Calculated properties

According to r²SCAN+rVV10, an anatase TiO₂ supercell of 16 formula units with 1 Ti replaced by Sc and 1 H added interstitially (fully optimized lattice, most stable atomic arrangement found) (remark: this method missed its lab check; the rutile cell can't hold a distortion that may lower it; these methods wrongly put other TiO2 phases below rutile) has an energy relative to rutile of 6.6 meV per formula unit.
According to optB88-vdW//r²SCAN+rVV10, the reaction AcOH → C2H3O2* + H* (by C-H scission; AcOH = acetic acid) on bare Mo(110) slab (1.12 nm² surface unit cell) (remark: r2SCAN+rVV10 missed its lab check on barriers; the adsorbed molecule has a nearly broken bond) has a ΔE‡ (from the adsorbed state) of 0.79 eV.